compound	space group	system	method	remark	result
cobalt monoboride	#63	-	PET-OMat-S (machine-learned potential)	without LO-TO splitting	highest phonon wavenumber at q = 0 (without LO–TO splitting) 679 cm⁻¹
Mn3HgS3Te	Pmm2	-	PBEsol+SOC	not the ground state	net magnetization 1.86 μB/atom
ZnAlPTe	#160	-	PET-OMat-S (machine-learned potential)	-	bulk modulus K 60 GPa
SnSi₅	#119	-1.5% uniaxial strain parallel to [001]	revPBE0	-	theoretical bandgap energy 1.51 eV